First-principles data

Q: What does r²SCAN+rVV10 give for the reaction Ga-O + NH3 → Ga-NH2 + H-O of one molecule with one Ga-O bond in amorphous Ga2O3 (at one 2.01 Å bond picked as typical, with the attacked Ga bonded to 6 O, and the leaving O to 3 Ga at angles of 112° and 136° to the bond, at the transition state) (remark: a learned potential made the glass; other bonds change too; a higher saddle may lie on the way)?
A: The d(Ga–O) between the attacked and leaving atoms is 2.74 Å, the separation between the Ga under attack and the incoming molecule's N is 1.90 Å, the distance d(N–H) between the molecule's N and the H being transferred is 1.46 Å and the O···H distance (leaving atom to transferred atom) is 1.07 Å.